Cd1 O2 S1 Se1 Zn3 (P1) was studied in DFT (LDA) (remark: doubtful: it includes the strain energy of another functional's geometry), where its E_mix (ref. Zn3CdO2S2 and Zn3CdO2Se2, both C2) equals 3.885 meV per atom.